Computed values

[r²SCAN+rVV10] a free-standing (-101) film of 4 cation layers cut from monoclinic (P21/c) ZrO2, bare (remark: not checked against measurements; the film left that phase as it relaxed, and what it became depends on the search): excess stress per surface in the direction of the 5.23 Å cell edge (positive values tensile) = -2.42 N/m, excess stress per surface transverse to the 5.23 Å cell edge (positive values tensile) = 1.34 N/m, magnitude of the excess shear force per unit length per face along the 5.23 Å cell edge = 0.01 N/m
[r²SCAN+rVV10] a free-standing (100) film of 8 cation layers cut from tetragonal (P42/nmc) HfO2, indexed on a 3.6 × 3.6 × 5.2 Å cell, at +1.5% biaxial strain, bare (remark: not checked against measurements; the film left that phase as it relaxed, and what it became depends on the search): excess stress per surface in the direction of the 5.23 Å cell edge (positive values tensile) = -7.54 N/m, excess stress per surface transverse to the 5.23 Å cell edge (positive values tensile) = 10.67 N/m, magnitude of the excess shear force per unit length per face along the 5.23 Å cell edge = 0.03 N/m